First-principles data

Q: What does PBEsol give for BaSb3 [C2/m]?
A: The electronic density of states near the Fermi level (within about 0.4 eV) is 0.250 states/eV per atom.

Q: What does PBEsol give for As_Se in Cu2HgSnSeTe3 [Cm] (1 in 4)?
A: The electronic density of states near the Fermi level (within about 0.4 eV) is 0.251 states/eV per atom.

Q: What does r2SCAN give for Mo_Mg in zinc-blende magnesium selenide (1 in 27)?
A: The ΔE_sub is 4.74 eV.

Q: What does PBEsol give for TaPd9In2 [I4/mmm]?
A: The electronic density of states near the Fermi level (within about 0.4 eV) is 0.428 states/eV per atom.

Q: What does r2SCAN give for In6AsSb5 [C2]?
A: The unit cell dimension a is 6.485 Å, the b-axis length is 19.43 Å and the unit-cell parameter c is 6.484 Å.

Q: What does PBEsol give for CsScCdBr6 [P312] (remark: without LO-TO splitting)?
A: The highest Γ-point phonon frequency is 253 cm-1.

Task: estimate the PBEsol result for a neutral O vacancy in LiMnO2 [Fddd] (32-atom cell).
Answer: theoretical largest E_g near the Fermi energy 0.651 eV and theoretical gap between the highest occupied and lowest unoccupied levels 0.651 eV

Task: estimate the LDA result for the (010) surface of Ag2SnSSe2 [Cmc21] (7.2 Å film).
Answer: theoretical band gap 0.76 eV

Task: estimate the PBEsol+D3(BJ) result for Cu2CdSiTe4 [Aem2].
Answer: electronic density of states near the Fermi level (within about 0.4 eV) 0.266 states/eV per atom

Task: estimate the rMS-RPBEl result for Mo4Pd7Pt [C2] (remark: doubtful: it includes the strain energy of another functional's geometry).
Answer: mixing energy relative to MoPt2 and MoPd2 in the Immm structure -6.921 meV per atom

Task: estimate the PBEsol result for a neutral La vacancy in La3MoO6 [R-3] (40-atom cell, from the pure elements) (remark: not the ground state).
Answer: formation energy 4.02 eV

Q: What does PET-OMAD-S (machine-learned potential) give for GaAl2As3 [Pmn21] (remark: without LO-TO splitting)?
A: The highest Γ-point phonon frequency is 365 cm-1.

Q: What does PBEsol give for Mn_Rh in RhTeBr [P3m1] (1 in 9)?
A: The total spin moment m_s of the cell is 3.998 μ_B and the highest spin magnetic moment among all atomic sites is 4.272 μ_B.

Task: estimate the PBEsol result for Ru6CoAg [P4/mmm].
Answer: electronic density of states near the Fermi level (within about 0.4 eV) 1.280 states/eV per atom

Q: What does GAM give for Cr substituting for V in Sc2VNi9 [P4/mmm] (1 in 4) (remark: doubtful: it includes the strain energy of another functional's geometry)?
A: The ΔE_sub is 1.29 eV.

Task: estimate the r2SCAN result for La2Co3RhPt6 [C2/m] (remark: not the ground state).
Answer: ν_H 0.350, polycrystalline longitudinal sound velocity 4.186 km s⁻¹, transverse wave speed c_T in a polycrystalline solid 2.011 km s⁻¹ and Debye temperature from elastic wave velocities 258.4 K

Task: estimate the HSE06 result for Zn_Ga (site 3 of 3) in ordered Ga0.75Al0.25As0.5Sb0.5 [Pm] (1 in 12).
Answer: theoretical largest E_g near the Fermi energy 0.273 eV and theoretical gap between the highest occupied and lowest unoccupied levels 0.000 eV

Task: estimate the PBEsol result for SnGe3Si [Imm2].
Answer: electronic density of states near the Fermi level (within about 0.4 eV) 0.068 states/eV per atom

Q: What does PBEsol give for the (100) surface of MnBiS2Br [C2/m] (18.7 Å film) (remark: not the ground state)?
A: The highest spin magnetic moment among all atomic sites is 4.320 μ_B.

Task: estimate the N12 result for the (001) surface of MgZnSi2O6 [C2/c] (9.9 Å film) (remark: doubtful: it includes the strain energy of another functional's geometry).
Answer: surface formation energy 1.23 J/m2

Q: What does PET-OMat-S (machine-learned potential) give for S_Te in Hf3Te [P1] (1 in 8)?
A: The ΔE_sub is -1.12 eV.

Q: What does PET-OMat-S+D3(BJ) (machine-learned potential) give for Ge_Si in α-strontium disilicide (1 in 16)?
A: The ΔE_sub is -0.07 eV.

Q: What does r2SCAN+rVV10 give for Ti_V in Mg2VNi9 [P4/mmm] (1 in 4)?
A: The total spin moment m_s of the cell is 9.872 μ_B and the highest spin magnetic moment among all atomic sites is 0.565 μ_B.

Q: What does HSE06 give for V_Pt (q = 0) (9-fold site) in LaPt3Sb [I4mm] (25-atom cell)?
A: The electronic density of states near the Fermi level (within about 0.4 eV) is 0.451 states/eV per atom.